At the GGA-PBEsol level, the band of the bend of SiH bonded to three Ru (2 modes per cell) at the reacting site after the step SiH3* → SiH2* + H* (earlier: SiH4 dissociates at its bond to H) on pristine Ru(0001) slab (in-plane cell area of 1.0 nm²) (remark: not checked against measurements; other bonds also changed, which the equation doesn't show; the product may have lower forms) shows an I_IR per cell (E ⊥ surface) of 0.0 km/mol. At the DD-r²SCAN level, Ni_Al in α-aluminum(III) oxide in R-3c (overall spin moment 0 μB when the defect charge is +1, 1 μB when it is 0) (remark: a lower electronic state was found; such values missed their lab check) shows a vertical emission energy for recombination of a conduction band electron with the defect in charge state +1 of 6.90 eV, a vertical photoionisation energy for electron release from charge state 0 of 9.52 eV, a classical (Franck-Condon) emission energy for radiative hole capture at charge 0 of 0.63 eV and a vertical optical transition energy for hole ionization at q = +1 of 3.25 eV. At the optB88-vdW//rev-vdW-DF2 level, the reaction 5 Ti(C6H6)2(g) + 12 SiHCl3(g) → Ti5Si3(s) + 10 C6H6(g) + 9 SiCl4(g) + 6 H2(g) (remark: this method missed its lab check, putting depositions too far uphill) shows an E_elec(products) − E_elec(reactants) of -5.44 eV, a free energy change of the reaction at 200 °C, 1 bar of each gas of -9.50 eV, a free energy change of the reaction at 300 °C, 1 bar of each gas of -10.32 eV and a free energy change of the reaction at 400 °C, 1 bar of each gas of -11.13 eV. At the ωB97M-V/C-PCM//B3LYP-D4 level, the aqueous oxidation of the Si-Si bond of SiF3-SiF3 (a cluster model of silicon) by H2O2 (3 further explicit waters, etchant at 1 mol/L, multistep oxidation) (remark: this method missed its lab check) shows a ΔG of the reactant complex vs. separated reactants (25 °C) of 2.8 kJ/mol, a ΔG of the first intermediate (adduct) vs. separated reactants at 25 °C of 18.4 kJ/mol, a relative free energy at 25 °C of the adduct formed as the second intermediate, with the sum of the isolated reactants set to zero of -7.3 kJ/mol, a G(TS3, H transfer) − G(isolated reactants) at 25 °C of 2.1 kJ/mol, an Int3 adduct free energy vs. free reactants (25 °C) of -1.7 kJ/mol and a G(INT4, adduct) − G(separated reactants) at 25 °C of -2.2 kJ/mol. According to ωB97M-V/C-PCM//B3LYP-D4, Si–O bond cleavage in Si(OH)2F-OH by H3PO4 with H3O⁺ in aqueous solution (3 additional explicit water molecules, 1 M preassociated etchant, associative pathway) (remark: this method missed its lab check; the change with temperature is unreliable) has a log10 of the Eyring rate constant per bond (s⁻¹) at 80 °C and 1 M preassociated etchant of 2.6 and a log10 of the Eyring rate constant per bond (s⁻¹) at 160 °C and 1 M preassociated etchant of 2.5. At the PBEsol ΔSCF on r²SCAN geometries level, a Zr atom (bonded to 5 O at 2.01 to 2.19 Å; 2.1 Å from the defect's centre; 3.0 Å into the orthorhombic Hf0.5Zr0.5O2 from the electrode's outer plane that the polarization points away from) at an O vacancy (4.0 Å into the orthorhombic Hf0.5Zr0.5O2 from the electrode's outer plane that the polarization points away from) in a stack of orthorhombic-phase Hf0.5Zr0.5O2 with TiN(111) top and bottom electrodes and 5.6 O atoms added per nm² (remark: atoms' shifts narrowly missed their lab check; one small model of the interface; the oxide has a head-to-head domain wall; without the defect, a final state screened by an electron from the metal, up to 1 eV under the poorly screened one; a final state screened by an electron from the metal, up to 1 eV under the poorly screened one) shows a Zr 3d core-level shift relative to the same atom in the defect-free structure of -0.54 eV, an initial-state contribution to the Zr 3d core-level shift relative to the same atom without the defect of -0.36 eV and a final-state term of ΔE_B(Zr 3d) relative to the same atom in the defect-free model of -0.18 eV. According to DD-PBE0 + transition-state theory with r²SCAN prefactors, hydrogen interstitial defect in a-In-W-O, In/W = 14/1 (S6 (156-atom structural model)) (remark: a learned potential made the glass; the activation energy is too high, to judge by measurements on In-Ga-Zn oxides) has a log10 of the defect diffusion coefficient in cm²/s for charge state +1 at 100 °C of -20.9, a log10 of the defect diffusion coefficient in cm²/s for charge state +1 at 200 °C of -16.8, a log10 of the defect diffusion coefficient in cm²/s for charge state +1 at 300 °C of -14.2 and a log10 of the defect diffusion coefficient in cm²/s for charge state +1 at 400 °C of -12.3. According to RPBE//rev-vdW-DF2, the reaction Al(N(CH3)2)2(acac)* → Al(N(CH3)2)(acac)* + N(CH3)2* on Al-terminated NiAl(100) (acac: acetylacetonate) (remark: this method puts whole depositions too far uphill) has a ΔE_r (each adsorbed species calculated separately) of -0.44 eV.